DFT results

We ran AM05 on Al4 In2 P1 Sb5 (Aem2, #39) (remark: doubtful: it includes the strain energy of another functional's geometry) and found that its mixing energy relative to In6PSb5 and Al6PSb5 in the Pmm2 structure is 3.619 meV/atom.